r²SCAN with hybrid band edges gives a-Lu<sub>2</sub>O<sub>3</sub> on GaN (remark: a learned potential made the glass; this method failed a lab check: barrier for electrons) a conduction band offset E<sub>c</sub>(Lu<sub>2</sub>O<sub>3</sub>) − E<sub>c</sub>(GaN) of 1.24 eV.
r²SCAN+rVV10 with HSE06 band edges predicts that trigonal SnSe<sub>2</sub>(0001) with a tetragonal Ta<sub>2</sub>Si(112) overlayer (remark: this method failed a lab check: a barrier's change between two metals on one substrate) has an electron barrier height of 0.14 eV and a hole barrier height of 1.13 eV.
r²SCAN predicts that Ga in place of Ge at the interface of NiGe(001) on Ge(001) (1.03×10¹⁴ per cm²) (remark: the Fermi level reaches a band edge; an idealized interface; this method failed its lab check) has a Schottky barrier height for electrons, φ<sub>Bn</sub> of 0.37 eV and a valence-band Schottky barrier of -0.02 eV.
r²SCAN with HSE06 band edges predicts that Ba3Nb on amorphous Al2O3 (remark: a learned potential made the glass; doubtful) has a hole barrier height of 5.031 eV.